formula; space group; system; functional; calculated electronic band gap [eV]
Pt₅SnP; P4/mmm; -; HSEsol; 0.00
ZrAlSe; P4/nmm; -; HSE06 hybrid DFT; 0.00
YInSc₂Ga₂N₆; Cm; -; vdW-DF; 1.82
Cd₂Mg₂S₃Se; Pmm2; -; LDA+U; 1.52
NaSr2LaSe4; P2/m; -0.5% biaxial strain in the (001) plane; vdW-DF-cx; 1.48
RbPN2; Fd-3m; -; DFT-LDA; 2.97
Ru₂RhPt; P2/m; -; HSE06 hybrid DFT; 0.00
Zn2HgAsI3; Pm; -; PBEsol+D3(BJ); 0.84
MgHgTh₂N₄; Pmm2; -; revM11; 4.99
RbIn₄; I4/mmm; -; DFT (PBEsol); 0.00
BiTeF; P6₃mc; -; DD-PBE0; 1.82
Mg2CdNd; Fm-3m; -; HSE12; 0.00